Task: estimate the rVV10 result for Pb$_{2}$Si$_{3}$C$_{3}$Sn$_{2}$ (R3m) (remark: doubtful: it includes the strain energy of another functional's geometry).
Answer: formation energy 0.42 eV per atom